Simulation summary

* MnGa2O4 (manganese gallium oxide) (P4_122): r2SCAN+U volumetric mass density 5.76 g/cm^3, energy above the lowest-energy combination of other phases 41 meV atom⁻¹
* Ta4C3N (Pm-3m): DFT (r2SCAN) volumetric mass density 14.63 g/cm^3, energy above the lowest-energy combination of other phases 81 meV atom⁻¹, cohesive energy E_c 8.17 eV atom⁻¹, density of states at the Fermi energy 0.33 per eV per atom
* Lu3Ba4NaH6O6 (Cmmm): DFT (r2SCAN) volumetric mass density 6.25 g/cm^3, cohesive energy E_c 4.78 eV atom⁻¹
* Th7Ni2O12 (P-3m1): r2SCANh volumetric mass density 10.10 g/cm^3, energy above the lowest-energy combination of other phases 40 meV atom⁻¹
* MgBaSi (P4/nmm): r2SCAN+rVV10 volumetric mass density 3.75 g/cm^3, energy above the lowest-energy combination of other phases -95 meV atom⁻¹, cohesive energy E_c 3.45 eV atom⁻¹, density of states at the Fermi energy 0.09 per eV per atom; vs experiment: density 3.81 g/cm³ (anti-PbFCl type, directly measured density)
* InSb2Se6 (P-31m): r2SCAN+rVV10 volumetric mass density 5.85 g/cm^3, energy above the lowest-energy combination of other phases 57 meV atom⁻¹, cohesive energy E_c 3.01 eV atom⁻¹, density of states at the Fermi energy 0.40 per eV per atom
* AlMgLa3S7 (P6_3): r2SCAN+rVV10 volumetric mass density 4.20 g/cm^3, energy above the lowest-energy combination of other phases -13 meV atom⁻¹, cohesive energy E_c 5.49 eV atom⁻¹
* Tl3AsSe3 (thallium arsenic selenide) (R3m): r2SCAN+rVV10 volumetric mass density 7.63 g/cm^3, energy above the lowest-energy combination of other phases -24 meV atom⁻¹, cohesive energy E_c 2.97 eV atom⁻¹; vs experiment: density 7.7 g/cm³